Simulation summary

When a C atom (bonded to 3 H and C; one of 2 alike) of intact adsorbed iPrOH on bare C54-TiSi2(001) (coverage 0.64 per nm²) is calculated with r²SCAN ΔSCF on r²SCAN+rVV10 geometries (remark: not checked against measurements; the thin slab distorts; the surface is metastable, as it has a lower form; the hole is probably overscreened in this small cell), the core-level C 1s binding-energy shift (relative to C bonded to 3 H and C in gaseous iPrOH, after adding the adsorbate-free surface's work function) is -0.76 eV and the final-state (screening) part of the C 1s shift (relative to C bonded to 3 H and C in gaseous iPrOH, after adding the adsorbate-free surface's work function) is -1.71 eV.